## interstitial N beneath the Si-terminated (10-11) surface of hexagonal MoSi2, N coverage 5.6 atoms/nm² (4 per cell), most weakly bound atom at its most stable site 2.15–4.3 Å below the surface, the rest staying adsorbed
BEEF-vdW on rescaled rev-vdW-DF2 geometries results
remark: the same calculation in rev-vdW-DF2 missed its lab check on pure metals; the layer reconstructs the surface, and other reconstructions may be lower; reference state: metastable, as a structure with another adatom moved lies lower
energy relative to adsorbed N: 2.41 eV

## subsurface interstitial N under the Si/Ti-terminated C54-TiSi2(131) surface, axes a < b < c, the most weakly bound atom of an adsorbed layer of 9.5 N atoms/nm² (7 per cell), with the others left on the surface, most stable site up to 2.15 Å deep
r2SCAN+rVV10 on rescaled rev-vdW-DF2 geometries results
remark: the same calculation in rev-vdW-DF2 missed its lab check on pure metals; the layer reconstructs the surface, and other reconstructions may be lower
energy relative to adsorbed N: -0.42 eV